formula, space group, functional, remark, result
Rb₃Y₂BiSe₆, C2/m, r²SCAN+rVV10, -, number of 4p electrons per selenium atom in filled states 4.9; centroid of the occupied Se 4p PDOS (E_VBM = 0) -1.43 eV
La₂RuZn, P2₁/m, DFT (r2SCAN), -, real dielectric function ε_1(633 nm) -2.1; imaginary part of the dielectric function at 633 nm 24
Ti₅Ru₆Sn, Immm, DFT (r2SCAN), "metallic, and in good metals electrons carry most of the heat", K/G 1.91; v_l 6.53 km/s; transverse sound velocity 3.63 km/s; average elastic wave velocity v_m 4.04 km/s; Debye temperature (Θ_D) 491 K; minimum phonon thermal conductivity 1.3 W m⁻¹ K⁻¹
Ba₂BiIrO₆, P1̄, DFT (r2SCAN), -, max. atomic-sphere spin moment m_s 0.85 μ_B
Ca₂Ir₃CuSn₄, P4̄m2, DFT (r2SCAN), -, Ca-3d N(E_F) per eV per Ca atom 0.43; Ir-5d N(E_F) per eV per Ir atom 0.65; Cu-3d N(E_F) per eV per Cu atom 0.11; Sn-5s N(E_F) per eV per Sn atom 0.050; Sn-5p N(E_F) per eV per Sn atom 0.46
Na₂MgB₄N₄H₂₀, I4₁/a, DFT (r2SCAN), -, average atomic basin volume of sodium from Bader analysis 10.3 Å^3; average atomic basin volume of magnesium from Bader analysis 5.6 Å^3; average atomic basin volume of boron from Bader analysis 3.1 Å^3; average atomic basin volume of nitrogen from Bader analysis 16.3 Å^3; average atomic basin volume of hydrogen from Bader analysis 8.3 Å^3
Ag2RuBr4F2, C2/m, r²SCAN+rVV10, -, max. atomic-sphere spin moment m_s 1.08 μ_B
HI₃O₈, P2₁/c, r²SCAN+rVV10 shifted to the HSE06 gap, -, n_∞ 2.17; clamped-ion dielectric permittivity ε(∞) 4.71; n(589 nm) 2.25; Δn(λ → ∞) 0.244; birefringence at 589 nm 0.285; Abbe value 20
Ba₂MgV₂Si₄O₁₄, P1, r²SCAN+U, -, atomic volume 13.4 Å3/atom
Li₅Mn₃Fe₂O₁₀, P1̄, r²SCAN+U, -, net magnetic moment μ 0.00 Bohr magnetons per atom
Mn₃FeCr₂(PO₄)₆, P1, r²SCAN+U, -, atomic volume 11.7 Å3/atom
Tl₂NbBr₂Cl₄, C2/m, hybrid DFT (HSE06), -, calculated direct band gap 1.60 eV
Mn₂Al, I4/mmm, DFT (r2SCAN), -, ΔH_f -0.19 eV atom⁻¹
SrCuAgSi2, I-4m2, DFT (r2SCAN), -, Bader partial charge averaged over Sr sites 1.37 e; Bader partial charge averaged over Cu sites -0.14 e; Bader partial charge averaged over Ag sites -0.45 e; Bader partial charge averaged over Si sites -0.39 e
RbAsBrF₃, P1̄, DFT (r2SCAN), -, energy separation ΔE to the next valence band 0.08 eV
Mo4N3, Imm2, DFT (r2SCAN), "metallic, and in good metals electrons carry most of the heat", "κ_e (Wiedemann–Franz, 300 K) 15 W m⁻¹ K⁻¹; K/G 1.92; v_l 8.04 km/s; transverse sound velocity 4.46 km/s; average elastic wave velocity v_m 4.96 km/s; Debye temperature (Θ_D) 668 K; minimum phonon thermal conductivity 1.9 W m⁻¹ K⁻¹"
Zn₃MnS₄, P3m1, DFT (r2SCAN), -, K_0 73 GPa
C4H14GaN, Pnma, r²SCAN+rVV10, -, electric field gradient V_zz at N -4.99 ×10²¹ V/m²; quadrupole asymmetry parameter for nitrogen 0.24; N quadrupolar coupling magnitude 2.47 MHz; highest N NQR frequency 2.00 MHz; electric field gradient V_zz at Ga 17.1 ×10²¹ V/m²; quadrupole asymmetry parameter for gallium 0.01
Cs₂NaMoCl₆ double perovskite, Fm3̄m, r²SCAN+U+rVV10 shifted to the HSE06 gap, -, n_∞ 1.80; clamped-ion dielectric permittivity ε(∞) 3.23; n(589 nm) 1.83; Abbe value 31; direct optical absorption onset E_onset at 1 μm⁻¹ 4.54 eV; calculated E_onset − E_g 0.94 eV
AgPSe, Pnma, DFT (r2SCAN), -, C44 13.0 GPa; C55 19.8 GPa; C66 3.4 GPa
LiAc₂BiS₅, Cmc2₁, DFT (r2SCAN), -, number of 6s electrons per bismuth atom in filled states 1.9; centroid of the occupied Bi 6s PDOS (E_VBM = 0) -9.72 eV; number of 6p electrons per bismuth atom in filled states 2.1; number of 6d electrons per actinium atom in filled states 1.7; number of 5f electrons per actinium atom in filled states 0.5; centroid of the occupied Ac 5f PDOS (E_VBM = 0) -3.05 eV
CaNi2RuGa4, R-3m, DFT (r2SCAN), -, average atomic basin volume of calcium from Bader analysis 15.0 Å^3; average atomic basin volume of nickel from Bader analysis 14.9 Å^3; average atomic basin volume of ruthenium from Bader analysis 16.1 Å^3; average atomic basin volume of gallium from Bader analysis 17.1 Å^3
CaLaSn₂, Amm2, DFT (r2SCAN), -, C44 22.3 GPa; C55 19.0 GPa; C66 48.4 GPa
Cs₂Ba₃Cu₂Sb₂S₁₀, C2/m, r²SCAN + spin-orbit coupling, -, valence-band spin splitting 0.00 meV; valence-band spin-splitting coefficient α 0.00 eV Å; CB spin splitting 0.00 meV; spin-splitting parameter α of the conduction band 0.00 eV Å